Calculated properties

r2SCAN+rVV10 run on Ti(OMe)4 adsorbed on bare TiN(100), coverage 0.86 per nm², intact finished: shortest O_ads–Ti_surf bond distance = 2.12 Å, shortest Ti_ads–N_surf bond distance = 1.89 Å, largest Ti-O bond length change upon adsorption = 0.182 Å